Computed values

We ran DFT-PBEsol on randomly located oxygen interstitial defects (O_i) in TiSi2 [#63] (3.0 per 100 lattice sites, begun on the site that a later DFT search found) and found that its energy change per interstitial atom on starting instead at the ML-potential-chosen site is 0.19 eV.
We ran DFT-PBEsol on randomly located carbon interstitial defects (C_i) in NiSi [#62] (3.1 defects/100 lattice sites, MLIP-chosen starting site) (remark: the interstitials may not be on their most stable site; many defects may have changed form on relaxing) and found that its ΔE per interstitial on starting from the DFT-chosen site rather than the original one is -0.13 eV.